Computed values

Cu2MgGeTeSe3 (#8) by PET-OMAD-S (machine-learned potential) => K0 58 GPa
PbSnAu2Ag2O4 (#5), -0.5% isotropic strain within the (001) plane by PBEsol (remark: doubtful) => ε(0) 16
titanium monoaluminide (TiAl) (#51) by r2SCAN => electronic DOS in a window of about ±0.4 eV centered on the Fermi energy 0.867 states/eV per atom, direction-averaged Drude plasma frequency 3.692 eV, bulk resistivity × MFP, directional mean 12.41 10⁻¹⁶ Ω m²
MoTiSiGe (#25) by PBEsol => K0 167 GPa